DFT results

CrB-type calcium monosilicide [Cmcm, #63], (010) top surface, current along [001], single crystal with fully diffuse surfaces | r2SCAN + a Boltzmann size-effect model (remark: not checked against measurements; its bulk resistivity comes from a calculation that missed its lab check) | ρ(295 K) of a square wire, w = h = 5 nm: 51.8 micro-ohm cm | ρ(295 K) of a square wire, w = h = 10 nm: 38.0 micro-ohm cm | ρ(295 K) of a square wire, w = h = 20 nm: 30.8 micro-ohm cm
SrAg2Ge2 (strontium silver germanide) [I4/mmm, #139], averaged over orientations, single crystal with fully diffuse surfaces | RPBE + a Boltzmann size-effect model (remark: not checked against measurements; its bulk resistivity comes from a calculation that missed its lab check) | ρ(295 K) of a square wire, w = h = 5 nm: 50.4 micro-ohm cm | ρ(295 K) of a square wire, w = h = 10 nm: 33.1 micro-ohm cm | ρ(295 K) of a square wire, w = h = 20 nm: 24.4 micro-ohm cm | ρ(295 K) of a square wire, w = h = 50 nm: 19.3 micro-ohm cm
Mo2CoB2 [Immm], (101) top surface, current along [11-1], single crystal with fully diffuse surfaces | r2SCAN + a Boltzmann size-effect model (remark: not checked against measurements; its bulk resistivity comes from a calculation that missed its lab check) | ρ(295 K) of a square wire, w = h = 5 nm: 47.7 micro-ohm cm | ρ(295 K) of a square wire, w = h = 10 nm: 35.1 micro-ohm cm | ρ(295 K) of a square wire, w = h = 20 nm: 28.9 micro-ohm cm
B19 MoIr, (001) top surface, current in that plane and perpendicular to [010], single crystal with fully diffuse surfaces | r2SCAN + a Boltzmann size-effect model (remark: not checked against measurements; its bulk resistivity comes from a calculation that missed its lab check; the phonons aren't converged) | ρ(295 K) of a square wire, w = h = 5 nm: 22.5 micro-ohm cm | ρ(295 K) of a square wire, w = h = 10 nm: 17.1 micro-ohm cm | ρ(295 K) of a square wire, w = h = 20 nm: 14.1 micro-ohm cm